| Formula | Symmetry | System | Functional | Remark | Result |
|---|---|---|---|---|---|
| Ti_S in free-standing monolayer 1T-SnS2 | - | - | rev-vdW-DF2 | the same atoms are lower as another defect; its spin or shape changed in this method; such values missed their lab check | charge-state transition level (+1/0) referenced to the VBM 1.04 eV; charge-state transition level (+1/0) under the CBM 0.45 eV; position of the +1/0 defect transition level relative to E_vac -5.91 eV |
| ordered Ga0.125Al0.875N | Cm | interstitial magnesium atom, an ordered alloy | DD-RSH-CAM | a lower state may be missing; the carriers may be the host's own; this method missed its lab check | charge-state transition level (+2/0) referenced to the VBM 5.01 eV; charge-state transition level (+2/0) under the CBM 0.98 eV |
| vanadium on W's site in free-standing monolayer WSSe (Janus 2H) | - | - | r2SCAN+rVV10 | depends on the cell's size; such values missed their lab check | charge-state transition level (+1/0) referenced to the VBM -0.22 eV; charge-state transition level (+1/0) under the CBM 2.07 eV; position of the +1/0 defect transition level relative to E_vac -5.89 eV |
| gallium arsenide (GaAs) | - | platinum at the gallium position, net spin 1 μB at charge 0 and 0 μB at charge -1 | DD-r2SCAN | the spin is unsure | charge-state transition level (0/-1) referenced to the VBM 0.75 eV; charge-state transition level (0/-1) under the CBM 0.60 eV |